Computed values

The neutral point defect V_S (next to 3 Hf) in a sheet of Hf2 S4 Se2 Ti1 (27-atom cell) was studied in DFT (r2SCAN), where its electron affinity (EA) equals 5.32 eV.